Computed values

compound, space group, case, method, remark, result
α-cristobalite SiO2(101) with 4.9 Q3 silanols (single Si-OH) per nm², -, "reaction Hf-O-H* + Sn(NMe2)4 → Hf-O-Sn(NMe2)3* + HNMe2 (next cycle's ligand exchange; following O-H* + HfCl4 → O-HfCl3* + HCl and then O-HfCl3* + H2O → O-HfCl2(OH)* + HCl and then O-HfCl2(OH)* + H2O → O-HfCl(OH)2* + HCl and then O-HfCl(OH)2* + H2O → O-Hf(OH)3* + HCl; the grafted Hf is bonded to one O and one OH of the surface), cell cross-section 1.63 nm² parallel to the surface", ωB97M-V//r²SCAN+rVV10, r2SCAN+rVV10 missed its lab check on barriers, activation energy from the adsorbed state 0.15 eV; transition-state energy relative to the separated reactants -1.42 eV; reverse barrier from the adsorbed products 0.92 eV; overall energy barrier including desorption (largest rise from any state to a later one) 1.25 eV
perovskite SrHfO3:Ba (4 Ba_Sr per 8 f.u.), -, "1 SQS, SG Pmm2, stress = 0, pseudocubic a ≤ b ≤ c", r²SCAN+rVV10, not checked against measurements, lattice parameter a 4.117 Å; lattice constant b 4.117 Å; c-axis length 4.138 Å; V/f.u. 70.14 Å3; average M–X–M angle between connected octahedra 165.7 deg
O_S–V_S complex with the vacancy across the layer in free-standing monolayer 2H-MoS2, -, -, HSE06 hybrid DFT, "such sites, shapes and spins missed their lab check", "net spin magnetic moment (q = +1) 1 μB; separation between the O atom and its closest neighbour, Mo, for q = +1 2.00 Å; Bader charge of the O atom in charge state +1 -1.15 e; net spin magnetic moment (q = 0) 0.0 μB; separation between the O atom and its closest neighbour, Mo, for q = 0 2.02 Å; Bader charge of the O atom in charge state 0 -1.09 e"
amorphous indium gallium oxide with an atomic In:Ga ratio of 2:1, -, "O atom (bonded to 3 In and 1 Ga; 2.74 Å from the defect) at interstitial H (charge -1; as H on metal; nearest metals In at 1.8 Å, In at 2.2 Å, In at 2.5 Å, In at 3.0 Å and In at 3.2 Å)", LAK on r²SCAN geometries, such values missed their lab check; a learned potential made the glass; usually not the lowest form at this charge; includes a lasting rearrangement of the glass, NQCC C_Q for ¹⁷O 2.05 MHz
w-ZnO:Be with Be at 8.33% of cation sites, -, "0 GPa, Zn44Be4O48 quasirandom supercell, single configuration", HSE06 hybrid DFT, not checked against measurements, k_t² 6.3 %
"cleavage of hydrogen from surface-bound SiHCl3, with SiCl3 and H both staying adsorbed, on C54-TiSi2(111) terminated by silicon", -, -, r²SCAN+rVV10//rev-vdW-DF2, "the same calculation in rev-vdW-DF2 missed its lab check; an earlier saddle may be higher; only an estimate, as no saddle converged; the top lies below the separated reactants or products", apparent activation energy relative to the gas-phase reactant -0.39 eV
gaseous CH2(SiMe3)2, -, name: bis(trimethylsilyl)methane, binary-encounter-Bethe (BEB) theory on Hartree-Fock orbitals with an ωB97M-V threshold, not checked against measurements, Maxwellian electron-impact ionization rate coefficient at T_e = 2 eV 4.4e-16 m³/s; Maxwellian electron-impact ionization rate coefficient at T_e = 3 eV 4.2e-15 m³/s; Maxwellian electron-impact ionization rate coefficient at T_e = 5 eV 3.1e-14 m³/s; Maxwellian electron-impact ionization rate coefficient at T_e = 10 eV 1.8e-13 m³/s
IrAl, "Pm-3m, no. 221", "freestanding (110) thin film (t = 0.85 nm), 4 monolayers, 300 K, transport along [1-10]", PBEsol on rescaled r²SCAN geometries, not checked against measurements, "ballistic conductance per unit width 6.45 G₀/nm; conductance per unit cross-section in the ballistic limit 0.591 ×10¹⁵ S/m²; area-normalized ballistic conductance relative to bulk 1.84; conductivity ratio σ/σ_bulk assuming equal, constant relaxation times 1.45"
bare Ir(111), -, "surface Ir atom (bonded to 9 Ir, and to Cl and Si of the adsorbate; 0.1 Å above the adsorbate-free surface's top heavy atom) beside reacted Si2Cl6 (split into Cl2Si (on Ir), Cl3Si (on Ir) and Cl (on Ir)), coverage 0.98 per nm²", PBEsol ΔSCF on r²SCAN+rVV10 geometries, "its lab check passed, but had no case like this; other products may be lower", Ir 4f7/2 core-level binding energy relative to E_F (calibrated against one experimental peak) 60.48 eV; ΔBE(Ir 4f7/2) vs. the substrate peak -0.32 eV
the aqueous oxidation of the Si-Si bond of SiH2(OH)-Si(SiH3)2GeH3 (a cluster model of SiGe) by peracetic acid, -, "3 further explicit waters, etchant at 1 mol/L, multistep oxidation", ωB97M-V/C-PCM//B3LYP-D4, this method missed its lab check, "ΔG_RC relative to isolated reactants (T = 25 °C) 26.7 kJ mol⁻¹; first transition-state free energy with respect to infinitely separated reactants (silicon–oxygen bond formation and hydrogen transfer, 25 °C) 100.5 kJ mol⁻¹; relative Gibbs energy of the intermediate adduct (25 °C, separated reactants taken as zero) 76.6 kJ mol⁻¹; G_rel of TS2 (Si–O formation, Si–Si and O–O scission, 25 °C, zero at isolated reactants) 89.8 kJ mol⁻¹; Gibbs free energy change from the separated reactants to the product complex at 25 °C -481.8 kJ mol⁻¹"
beta-Si3N4, -, "titanium–hydrogen complex (Ti_Si–H_i), charge 0, spin 1/2, about Cs symmetry, nucleus: Ti with 5 N at 1.91 to 2.54 Å and 1 H at 2.32 Å, part of the defect and with the most spin", HSE06 hybrid DFT, "transition-metal guests' couplings missed their lab check; the orbital term is left out, and may be large", "titanium-47 axial hyperfine parameter b, defined by A∥ = a + 2b 13.4 MHz"
the Σ39 (111) twist grain boundary in fcc Al, -, -, LAK + Landauer transport, the same calculation in r2SCAN missed its lab check, specific resistance (resistance × area) 0.309 fΩ m²; average reflection probability R 29.7 %; specific Landauer conductance (per unit area) 0.9624 ×10¹⁵ S/m²
bare wurtzite ZnO(10-10), -, "ordered monolayer of the thiol C8H18S (R-SH → RS* + H*, R = octyl, H* on a surface anion), Γ = 2.98 molecules nm⁻², 1/cell", rev-vdW-DF2, this kind of calculation missed its lab check, "monolayer thickness (top atom of the uncoated surface to top atom of the molecules, excluding H) 7.2 Å"
NiCl2 adsorbate on Ni-terminated δ-Ni2Si(100) (lattice axes b < a < c), -, -, rev-vdW-DF2, this method missed its lab check on binding energies, free energy of adsorption with harmonic vibrational contributions at 200 °C and 10 Pa -2.58 eV; free energy of adsorption with harmonic vibrational contributions at 300 °C and 10 Pa -2.31 eV; free energy of adsorption with harmonic vibrational contributions at 400 °C and 10 Pa -2.05 eV
gas-phase dissociative electron attachment e⁻ + InCl2(NEtMe) → InCl(NEtMe)⁻ + Cl, -, -, B2GP-PLYP-D3(BJ)//ωB97X-D3(BJ), not checked against measurements, 0 K thermochemical threshold energy 1.14 eV
bare amorphous HfO2, -, "etch step ClF3(g) → ClF (near the surface, with no covalent bond to it) + F (on 1 Hf) + F (on 1 O) (ClF3 breaking its Cl-F bond), 1.19 nm² cell", RPBE//r²SCAN+rVV10, not checked against measurements; one patch of a glass that a learned potential made, ΔE from the separated reactants to the product -1.64 eV
diamond cubic Si, "Fd-3m, no. 227", "nitrogen–carbon complex (N_Si–C_i), charge -1, C1 symmetry, local vibrational mode: the 3rd highest of 5", r2SCAN meta-GGA, -, fraction of the mode's kinetic energy localized on the defect's C atom 0.74; fractional contribution to the mode kinetic energy from a Si neighbour 1.75 Å away from the N of the defect 0.07; fraction of the mode's kinetic energy localized on the defect's N atom 0.07; fractional contribution to the mode kinetic energy from a Si neighbour 1.96 Å away from the C of the defect 0.06; fractional contribution to the mode kinetic energy from a Si neighbour 2.00 Å away from the C of the defect 0.02; angle of the mode eigenvector to a ⟨110⟩ axis at the defect's carbon atom 19 deg
Al2O3, -, "recoil event initiated on the oxygen sublattice, α-Al2O3 structure type, 4 coordinating Al atoms, supercell of 190 atoms at 0 K, launched along [-0.2 -0.8 1 -0.17] with 24.8 eV of kinetic energy, 61° from the vector to a coordinating atom, Al atom 3.1 Å ahead lying 0.9 Å off the recoil line, individual trajectory", r²SCAN molecular dynamics, -, potential energy relative to the perfect crystal at 2.62 fs 1.53 eV; potential energy relative to the perfect crystal at 3.97 fs 3.19 eV; potential energy relative to the perfect crystal at 6.12 fs 6.50 eV; potential energy relative to the perfect crystal at 8.5 fs 10.57 eV; potential energy relative to the perfect crystal at 12.48 fs 15.06 eV; potential energy relative to the perfect crystal at 18.43 fs 16.31 eV
bare TiN(100), -, "reaction EtSH → SEt* + H* (by S-H scission, on the surface's metal atoms; EtSH = ethanethiol), 1.16 nm² cell", optB88-vdW//r²SCAN+rVV10, r2SCAN+rVV10 missed its lab check on barriers; a structure isn't fully relaxed, activation barrier from the adsorbed state 0.64 eV; transition-state energy relative to the separated reactants -0.20 eV
an extra Cu atom in amorphous MgSiO3, -, "charge +2, mean over cells' lowest sites", r2SCAN meta-GGA, a learned potential made the glass, Bader charge on the Cu atom 1.17 e; total magnetisation 1 μB
"the aqueous conversion of [CrCl2(H2O)3] (square pyramidal, quintet) to [CrCl2(H2O)4] (octahedral, quintet)", -, balanced by liquid water, ωB97M-V/SMD//B3LYP-D4 with 12 explicit outer waters and a learned potential's vibrations, not checked against measurements; unsure by about 10 kJ/mol, standard Gibbs free energy change at 25 °C 4.0 kJ mol⁻¹
Al(N(CH3)2)Cl bound to the mixed Al–Co termination of CoAl(110), -, -, r²SCAN+rVV10//rev-vdW-DF2, the same calculation in rev-vdW-DF2 missed its lab check; the slab's lower magnetic state isn't used, "formation energy relative to Al(s), CH4(g), NH3(g), HCl(g) and H2(g) -1.46 eV"
product complex of the gas-phase reaction Ru(EtCp)(dmpd) + Si(NH2)4 → Ru(NHSi(NH2)3)(EtCp) + Hdmpd, -, "singlet; second reactant: a molecular model of an amino group; surface modeled: silicon nitride; Hdmpd: 2,4-dimethyl-1,3-pentadiene, dmpd: 2,4-dimethylpentadienyl", ωB97M-V//ωB97X-D3(BJ), not checked against measurements, ΔH(298 K) relative to separated reactants 63.6 kJ mol⁻¹
isolated neutral Be–Pt diatomic system, -, "pair energy minus the sum of the isolated-atom energies, lowest state found", scalar-relativistic LDA, "not checked against measurements; lacks spin-orbit coupling, which matters here", interaction energy at a separation of 0.7 Å 162.4 eV; interaction energy at a separation of 0.8 Å 96.47 eV; interaction energy at a separation of 0.9 Å 57.53 eV; interaction energy at a separation of 1 Å 33.46 eV; interaction energy at a separation of 1.1 Å 18.53 eV; interaction energy at a separation of 1.2 Å 9.253 eV
AlH(CH3)2 + Zn(C2H5)2 → AlH(C2H5)(CH3) + Zn(C2H5)(CH3) ligand-exchange transition state in the gas phase, -, on the S = 0 spin surface, ωB97X-D3(BJ), -, distance between the Al and C atoms of the bond being broken 2.05 Å; Mayer bond order of the scissile aluminum–carbon bond 0.76; distance between the Zn and C atoms of the bond being broken 2.13 Å; Mayer bond order of the scissile zinc–carbon bond 0.54; d(Al–C) of the forming bond 2.18 Å; Mayer's bond order for the nascent aluminum-carbon bond 0.50
WC, P-6m2, interstitial Co, PBEsol on r²SCAN geometries, not checked against measurements, solution energy of Co relative to bulk Co 5.51 eV
"the aqueous cleavage of the Si-H bond of Si(OH)-H on an edge of a ten-atom cage cut from silicon and capped with H, as on a (100) face (a cluster model of silicon) by F⁻", -, "3 further explicit waters, etchant at 1 mol/L, associative path", ωB97M-V/SMD//B3LYP-D4, this method missed its lab check, "gas-phase electronic term ΔE‡_gas of the Gibbs energy of activation at 25 °C -84.4 kJ mol⁻¹; solvation part of ΔG_act (continuum model, T = 25 °C) 106.3 kJ mol⁻¹; contribution of the zero-point energy change to the free energy of activation at 25 °C 0.4 kJ mol⁻¹; finite-temperature enthalpy correction to the Gibbs free energy barrier (without ZPVE) at 25 °C -5.1 kJ mol⁻¹; entropic contribution (−TΔS‡) to the Gibbs free energy of activation at 25 °C 69.3 kJ mol⁻¹"
gas-phase reaction WO2Me2 → WO2Me + Me, -, -, ωB97M-V//PBE0-D3(BJ), -, "bond dissociation enthalpy, ΔH_298 342.6 kJ mol⁻¹; free energy change ΔG for the reaction at 298 K, 1 bar 294 kJ mol⁻¹; free energy change ΔG for the reaction at 500 K, 1 bar 260 kJ mol⁻¹; free energy change ΔG for the reaction at 700 K, 1 bar 227 kJ mol⁻¹"
skutterudite IrP3, -, -, optB88-vdW//rev-vdW-DF2, not checked against measurements, formation energy (from solid Ir and black phosphorus) -0.64 eV/atom
"wz-AlN:Mg,Ti with 8.33% Mg and 8.33% Ti as percentages of all cation sites", -, "0 GPa, Al40Mg4Ti4N48 quasirandom supercell, single configuration", r²SCAN+rVV10, -, effective number of nearest neighbors of N 3.9; mean bond length at N sites 1.902 Å
fluorinated β-phase Ga2O3(010) with 11.6 F per square nanometre, -, "ligand transfer F* + Al(CH3)3 → CH3* + AlF(CH3)2, which hands CH3 to a top Ga atom (originally bonded to 3 F and 2 O; already with 1 CH3 in place of as many F), simulation cell with a 1.37 nm² cross-section parallel to the surface", ωB97M-V//r²SCAN+rVV10, "not checked against measurements; the surface is metastable, as it has a lower form", "reaction energy from the separated reactants to the separated products 0.51 eV; energy of reaction from isolated reactants to desorbed products, with the surface in its most stable structure found 0.31 eV"
gaseous TaF5(SMe2), -, name: (dimethyl sulfide)pentafluorotantalum, ωB97M-V//ωB97X-D3(BJ), -, Ta 5d character of the excess-electron orbital in the relaxed anion 68 %; F 2p character of the excess-electron orbital in the relaxed anion 17 %; proportion of the added electron's orbital lying outside the occupied shells of the free atoms at the optimized anion geometry 9 %; r.m.s. radius of the attached electron's orbital in the geometry-optimised anion 1.6 Å